{"formula": "monoclinic cobalt nickel rhodium selenide CoNiRhSe4", "sg": "Cm", "xc": "PBEsol+DMFT", "largest long-lived d-shell local moment in the paramagnetic state [μB]": 0.297, "max. d-shell μ_inst [μB]": 1.430, "quasiparticle mass enhancement 1/Z": 1.381}
{"formula": "beta-GaS", "sg": "P63/mmc", "case": "uniaxial strain ε = -0.75% along [11-20]", "xc": "r2SCAN+D3(BJ)", "directional harmonic mean hole mass ⟨1/m_h*⟩⁻¹ [mₑ]": 0.482, "energy difference ΔE with respect to the unstrained lattice [meV/atom]": 0.490, "uniaxial stress (tension positive) [GPa]": -0.903}